Computed values

compound & system & theory & remark & mean defect-induced phonon scattering rate at 1 THz [ns⁻¹] \\
\hline
beta-gallium(III) oxide & S-for-O substitution, threefold (two octahedral Ga neighbors) O site, neutral, 1e20 defects/cm³ & PBEsol (partly with r²SCAN force constants) + T-matrix and Boltzmann transport & the same calculation in r2SCAN missed its lab check; the longest shear waves are probably too slow & 0.080 \\